compound & symmetry & system & theory & remark & result \\
\hline
amorphous Si3N4 terminated with 4.3 F atoms and 4.3 NH groups per nm² & - & etch step (*N)SiF3 + CHF3(g) → *N(CHF2) + SiF4(g) (CHF3 breaking the last Si-N back bond; once the site has reacted with 2 HF), scission of the 1.67 Å bond at the Si with starting bonds Si-F 1.57, 1.58, 1.58 Å and Si-N 1.67 Å, in-plane cell area 1.16 nm² & r2SCAN+rVV10 & one patch of a glass that a learned potential made; one site of one small amorphous model; the surface is metastable, as it has a lower form & Si-F distance at the transition state (a bond that the reaction forms) 1.67 Å; N-C distance at the transition state (a bond that the reaction forms) 2.60 Å; scissile F–C bond length in the transition structure 2.79 Å; scissile Si–N bond length in the transition structure 1.80 Å \\
V_O near the a-HfO2/a-SiO2 interface, model 2 & - & 1.2 Å into the amorphous SiO2 from interface 1, total charge 0, reaction: Si-Si + HF → Si-F + H-Si & HSE06 + transition-state theory with a kT/h prefactor & one path at one site in one model; an end point may not be fully relaxed; may include a change elsewhere in the stack; the reactants have a lower arrangement; not checked against measurements & log10 of the ZPE-corrected forward rate constant in s⁻¹ at 125 °C -6.8; log10 of the ZPE-corrected forward rate constant in s⁻¹ at 400 °C 1.5 \\
gaseous GaBr2I & - & name: dibromoiodogallium & binary-encounter-Bethe (BEB) theory on G0W0 levels//ωB97X-D3(BJ) & not checked against measurements & position of the maximum in the electron ionisation cross-section 60 eV \\
polar orthorhombic (Pca21) Hf0.75Zr0.25O2 with Ge on 6.25% of the cation sites & - & stress-free, one quasi-random Hf23Zr7Ge2O64 cell, uniform polarization reversal with the polar and spacer layers swapping roles & LDA & the same calculation in r2SCAN+rVV10 missed its lab check; another path to the same state is lower; real films switch at far lower fields & ideal coercive field from the steepest point of the switching energy profile, forward 15.8 MV/cm; backward intrinsic coercive field (maximum-slope estimate from the switching path) 16.0 MV/cm \\
amorphous In-Ga-Zn oxide (In:Ga:Zn = 1:3:6) & - & O atom (neighbours Ga at 1.80 Å (which has 4 O), Zn at 1.89 Å (4 O), Zn at 1.95 Å (4 O)), defect-free, quenched sample 8 & r2SCAN & not checked against measurements; a learned potential made the glass & initial-state O 1s core-level shift (CLS) from the mean O binding energy in the defect-free film -0.48 eV \\
α-Al2O3 & R-3c & Ca on Al's site next to Hf on Al's site, charge -1, spin 1/2, about C3 symmetry, nucleus: O with 3 Al at 1.83 to 1.97 Å and 1 Hf at 2.06 Å, 2.06 Å from the atom with the most spin, mean of 3 alike & HSE06 & - & Fermi contact hyperfine coupling a_iso of ¹⁷O 1.53 MHz; ¹⁷O dipolar hyperfine coupling T (A∥ = a_iso + 2T) -2.96 MHz; ¹⁷O quadrupolar coupling constant CQ 2.62 MHz; quadrupolar asymmetry parameter ηQ 0.88; Voronoi spin population of the atom 0.042 electrons; p-orbital spin population in the atom's PAW sphere 0.006 electrons \\
amorphous In-Zn oxide (In:Zn = 1:1) & - & O atom (bonded to 1 In and 3 Zn; to 2 In and 2 Zn without the defect; 2.40 Å from the defect) at an O vacancy holding one H (charge +1; as H on metal; the missing O was bonded to 2 In and 2 Zn; nearest metals Zn at 1.9 Å, In at 2.1 Å, In at 2.2 Å, Zn at 2.3 Å and Zn at 3.0 Å) & LAK on r2SCAN geometries & such values missed their lab check; a learned potential made the glass & ¹⁷O C_Q -2.37 MHz \\
bixbyite In2O3 & - & In vacancy neighboring a Ga dopant on an In site (VIn–GaIn), In sites with 6 O ligands, mean bond length 2.19 Å, and 6 O ligands, mean bond length 2.19 Å, net spin moment 2 μB when the charge is +1 and 1 μB when it is 0 & DD-r2SCAN & the same atoms are lower as another defect; such barriers missed their lab check, and real ones can be far lower & classical electron-capture energy barrier from the crossing of the configuration-coordinate curves, initial charge +1 0.18 eV; activation barrier for capture of an electron at charge +1, Marcus model 0.22 eV \\
wurtzite AlN & P63mc & C on N's site next to Ga on Al's site, charge +1, spin 1, about C1 symmetry, nucleus: N with 4 Al at 1.85 to 1.93 Å, 3.14 Å from the atom with the most spin & HSE06 & - & principal component of A(¹⁴N) with the smallest absolute value 0.30 MHz; intermediate-magnitude principal value of the ¹⁴N hyperfine tensor 0.34 MHz; ¹⁴N HFC tensor principal value of greatest magnitude 5.32 MHz; core-polarization contribution to the ¹⁴N isotropic hyperfine coupling constant -1.54 MHz \\
bare Si(100)-p(2×2) with asymmetric dimers & - & reaction AlMe2* → AlMe* + Me* (further dissociation; following AlMe3 → AlMe2* + Me*; the grafted Al is bonded to two Si of the surface), lateral cell size 1.18 nm² & transition-state theory on r2SCAN+rVV10 & not checked against measurements & common logarithm of the barrier-crossing rate coefficient in s⁻¹ at 100 °C 5.6; common logarithm of the barrier-crossing rate coefficient in s⁻¹ at 200 °C 7.2; common logarithm of the barrier-crossing rate coefficient in s⁻¹ at 300 °C 8.2; common logarithm of the barrier-crossing rate coefficient in s⁻¹ at 400 °C 8.9 \\
Pb-substituted perovskite SrTiO3 (4 Pb on Sr sites per 8 formula units) & - & stress-free P42mc structure, one SQS configuration & DD-PBE0 on r2SCAN+rVV10 geometries & not checked against measurements & calculated E_gap 3.0 eV \\
orthorhombic Sb2Se3 & - & Cr interstitial (Cr_i) & HSE06 & a lower state may be missing; less sure for a partly filled d or f shell; a charge may not be stable; this method missed its lab check & (-1/-3) transition level above the valence band 1.32 eV; (-1/-3) transition level below the conduction band 0.13 eV; (-3/-4) transition level above the valence band 1.39 eV; (-3/-4) transition level below the conduction band 0.05 eV \\